Computed values

Crystal  Space group  Method  Theoretical optical absorption onset relative to Eg [eV]  Direct optical absorption onset E_onset at 10 μm⁻¹ [eV]  Linear absorption coefficient (direct transitions, 589 nm) [per μm]  Photovoltaic efficiency limit of a 0.5 μm film from direct optical transitions [%]
Ca3 Ga1 N3  Cmcm, no. 63  r2SCAN shifted to the HSE06 gap  0.07  2.39  3.4  29.1
Cu1 S2 Sc1  P2/m, no. 10  r2SCAN shifted to the HSE06 gap  0.58  2.57  0.00  12.3
Cu3NbSeS3  R3m  r2SCAN shifted to the HSE06 gap  0.59  3.21  0.00  3.1
K2 Mg1 Sn1 Te4  I-42m, no. 121  r2SCAN+rVV10 shifted to the HSE06 gap  0.77  2.61  0.094  10.7
Ca2PbUS6  R3  r2SCAN shifted to the HSE06 gap+SOC  0.10  2.14  8.7  28.9
Ag3 Hf1 Sc3 Te8  R-3m, no. 166  r2SCAN shifted to the HSE06 gap+SOC  0.67  1.71  31  9.1
InSb  P42/mnm  r2SCAN+rVV10 shifted to the HSE06 gap  0.12  1.94  13  9.7
Ag2 Po1 S6 V3  P-62m, no. 189  r2SCAN shifted to the HSE06 gap  0.06  1.01  35  22.0
Ce1 Cu1 S1 Se2 Sr1  Cmcm, no. 63  r2SCAN+rVV10 shifted to the HSE06 gap  0.90  4.24  0.00  5.6
Cl8 In2 Rb1 Ta1  P2/m, no. 10  r2SCAN+rVV10 shifted to the HSE06 gap  0.05  1.74  30  28.1
ordered Sn0.25Ge0.75S  Pm, no. 6  r2SCAN+rVV10 shifted to the HSE06 gap  0.50  2.42  2.5  17.2
C30H24CuN6O10S2  P-1, no. 2  r2SCAN+rVV10 shifted to the HSE06 gap  1.75  4.11  0.00  5.0